r²SCAN+rVV10 run on (101)-oriented alpha-cristobalite SiO₂ with 4.9 Q3 Si-OH surface sites per nm², band of the rock of CH3 bonded to N (mixed with the antisymmetric deformation of CH3 bonded to N; the highest in wavenumber of 3 such; 3 modes per cell) at the reacting site after the step O-H* + HfCp(NMe2)3 → O-Hf(NMe2)3* + CpH, 1.6 nm² cell (remark: not checked against measurements; the product may have lower forms) finished: infrared intensity per cell for polarization perpendicular to the surface = 12 km/mol